Simulation summary

LaFeSi (P4/nmm)
functional: PW91
D(E) averaged from about 0.2 eV below to about 0.2 eV above EF: 0.889 states/eV per atom

Al2As3GaInSb (0 1 0) (Cm), film thickness 4.2 Å
functional: DFT (LDA)
E_vac − E_VBM: 5.42 eV